Calculated properties

At the TM level, trigonal Ru3RhPt (space group P3m1) shows a mean density of states in a window of roughly ±0.4 eV centred on EF of 1.093 states/eV per atom.
According to TM, gold at the copper position in tetragonal CuO (space group P42/mmc) (substitution level 1/16) has a mean density of states in a window of roughly ±0.4 eV centred on EF of 0.556 states/eV per atom.
According to DFT-PBEsol, lanthanum at the yttrium position (14-fold site) in rhombohedral MgY4Zn2Al (space group R-3m) (substitution level 1/16) has a mean density of states in a window of roughly ±0.4 eV centred on EF of 0.875 states/eV per atom.
According to r2SCAN+D3(BJ)-ATM, indium at the yttrium position in tetragonal Y2BiO2 (space group I4/mmm) (substitution level 1/10) has a mean density of states in a window of roughly ±0.4 eV centred on EF of 0.125 states/eV per atom.